At the DFT (r2SCAN) level, TiMnC [P-62m] shows a NN Mn–C separation of 2.05 angstrom and a NN Ti–C separation of 2.29 angstrom.
At the r2SCAN+U level, Pb2NiWO6 [Fm-3m] shows a NN W–O separation of 1.92 angstrom, a NN Ni–O separation of 2.06 angstrom and a NN Pb–O separation of 2.81 angstrom.